Calculated properties

r²SCAN run on Ta5VPt2 (P-4m2) finished: mean atomic volume = 16.8 Å³/atom
MACE-MPA-0+D3(BJ) (machine-learned potential) run on AsOF (No. 9), at a pressure of 2 GPa (remark: doubtful: it relaxed to a cell whose proportions differ from the given one's by over 8%) finished: mean atomic volume = 15.9 Å³/atom
r²SCAN run on Cs₂RhCl₄IBr (No. 107) finished: mean atomic volume = 31.9 Å³/atom
HSE run on Ti₂PSb (No. 194), -2% strain applied along the [112̄0] axis finished: mean atomic volume = 17.5 Å³/atom
HSE run on NaAs3O4I2 (Amm2), at 4 GPa finished: mean atomic volume = 16.3 Å³/atom
GGA-PBEsol run on Ni₃Pd (No. 139), ferromagnetic finished: mean atomic volume = 11.5 Å³/atom
GGA-PBEsol run on Y₂ScHf₃Ir₆ (No. 71) finished: mean atomic volume = 17.6 Å³/atom
r²SCAN run on LaZrPd₆ (No. 123), +0.75% strain applied along the [100] axis finished: mean atomic volume = 17.3 Å³/atom
GGA-PBEsol run on CaRu4Sb12 (Im-3) finished: mean atomic volume = 23.5 Å³/atom
MACE-MPA-0 (machine-learned potential) run on Ru₃Ir₂Ni₂ (No. 166) finished: mean atomic volume = 13.4 Å³/atom
PET-MAD-S 1.6 (machine-learned potential) run on Li₂TlICl₂ (No. 121) finished: mean atomic volume = 26.8 Å³/atom
r²SCAN run on K2CdSiTe4 (I-42m), I-42m order with 100% unlike pairs finished: mean atomic volume = 33.7 Å³/atom
r²SCAN run on Hf4TeSe3 (C2), -0.8% biaxial strain in the (010) plane finished: mean atomic volume = 20.2 Å³/atom
DFT-LDA run on RuVCoGa (No. 216) finished: mean atomic volume = 12.1 Å³/atom
GGA-PBEsol run on Ba₃SrNi₄O₈ (No. 44), -1% strain applied along the [001] axis finished: mean atomic volume = 15.0 Å³/atom
MACE-MPA-0 (machine-learned potential) run on FeCo2Al3 (P4/mmm) finished: mean atomic volume = 11.6 Å³/atom